DFT results

We ran GGA-PBEsol on HfSi₄CGe₄ [R3m] and found that its volume per atom is 19 A^3/atom.

We ran WC on a sheet of TiSeTe and found that its DOS within ~0.2 eV of E_F is 0.460 states/eV per atom.